| compound | case | functional | remark | result |
|---|---|---|---|---|
| Al₂O₃ (amorphous, bare surface) | reaction Hf(OtBu)4 → Hf(OtBu)3* + OtBu* (Hf(OtBu)4 = tetrakis(tert-butoxo)hafnium), 1.11 nm² cell, gas at 10 Pa | transition-state theory on optB88-vdW//r2SCAN+rVV10 | r2SCAN+rVV10 missed its lab check on sticking probabilities; an upper limit; crowded by its periodic images; no saddle was found; one patch of a glass that a learned potential made | log₁₀ of the net reaction rate per surface site (s⁻¹) at 150 °C, side reactions ignored 4.1; log₁₀ of the net reaction rate per surface site (s⁻¹) at 250 °C, side reactions ignored 4.0; log₁₀ of the net reaction rate per surface site (s⁻¹) at 350 °C, side reactions ignored 4.0; log₁₀ of the net reaction rate per surface site (s⁻¹) at 450 °C, side reactions ignored 4.0 |
| pristine Mo(110) | reaction MoO2Cl2 → MoO2Cl* + Cl* at a full inhibitor layer of tris(dimethylamino)(methyl)silane (bound by SiMe(NMe2)3 → SiC5H15N2* + C2H6N*; 1.3 per nm²), less one molecule per cell,, 1.54 nm² cell, gas at 10 Pa | transition-state theory on rev-vdW-DF2//r2SCAN+rVV10 | not checked against measurements; an upper limit; with estimated vibrations | log₁₀ of the net reaction rate per surface site (s⁻¹) at 250 °C, side reactions ignored 4.2; log₁₀ of the net reaction rate per surface site (s⁻¹) at 400 °C, side reactions ignored 4.2; log₁₀ of the net reaction rate per surface site (s⁻¹) at 550 °C, side reactions ignored 4.1 |